DFT results

r2SCAN+rVV10 with HSE06 band edges gives cubic TiW(110) [bcc (110)]/cubic SiGe(110) (remark: this method failed a lab check: a barrier's change between two metals on one substrate) a Schottky barrier height for electrons of 0.70 eV and a Schottky barrier height for holes of 0.31 eV.
r2SCAN+rVV10 with HSE06 band edges gives cubic LaPb$_{3}$(100)/monoclinic Zn$_{3}$Mo$_{2}$O$_{9}$(10$\bar{2}$) (remark: this method failed a lab check: a barrier's change between two metals on one substrate) a Schottky barrier height for electrons of 0.76 eV and a Schottky barrier height for holes of 3.65 eV.